## tetragonal Ni5BiTe2 [I4/mmm]
rVV10 results
B_0: 48 GPa

## rhombohedral Sr2MgAg [R3m]
PET-OMat-S (machine-learned potential) results
B_0: 17 GPa

## ScSb2S4Br [C2/m]
PET-MAD-S 1.6 (machine-learned potential) results
B_0: 33 GPa

## orthorhombic TiRu2NiAl2 [Cmmm]
PET-OMat-S (machine-learned potential) results
B_0: 192 GPa

## monoclinic Nb4CN3 [P2/m]
PBEsol results
B_0: 334 GPa

## orthorhombic LaYGaSn [Amm2]
MACE-MPA-0 (machine-learned potential) results
B_0: 52 GPa

## Sr2WCO6 [P-1]
PBEsol results
B_0: 136 GPa

## Mn2N [P63/mmc]
PET-OMat-S (machine-learned potential) results
B_0: 348 GPa